DFT results

MACE-MPA-0+D3(BJ) (machine-learned potential) gives monoclinic MgPb2I6 in C2/m, #12 (remark: without LO-TO splitting) a highest zone-center phonon of 213 cm⁻¹.

r2SCAN predicts that a hexagonal Ti4AuC2Sb(11-20) slab in P-6m2, #187 (7.8 Å slab) has a surface energy of 1.79 J/m².

PBEsol gives Cd substituting for Ag in Pd5Au2Ag in Pbam (1 in 4) a density of states within about 0.4 eV of the Fermi level of 1.060 states/eV per atom.

r²SCAN+D3(BJ) gives a two-dimensional (2D) nanosheet of trigonal InSbSe3 in P3m1, #156 (thickness of 3 layers) (remark: doubtful) an ionization energy of 4.48 eV.

r2SCAN predicts that a neutral S vacancy (next to 3 Be and 1 Zn) in Be2Zn3S3Se2 in R3m (40-atom cell) has a mean outward shift of the defect site's first shell of neighbours of -0.046 Å and a largest shift of a host atom of 0.816 Å.

optB86b-vdW predicts that the (10-11) surface of Y2C electride in R-3m (15.2 Å film) has a density of states within about 0.2 eV of the Fermi level of 0.952 states/eV per atom.

HSE06 gives tetragonal WRu3Si2 in P4/mmm, #123 an elastic constant C33 of 524.2 GPa, an elastic constant C44 of 104.8 GPa and a Poisson's ratio (Hill average) of 0.306.

OFR2 predicts that neutral antisite Fe on the Mo sublattice (Fe_Mo) in tetragonal MoFe4 in I4/m, #87 (25-atom cell, Mo-rich growth conditions) (remark: doubtful: it includes the strain energy of another functional's geometry) has a formation energy of -0.31 eV.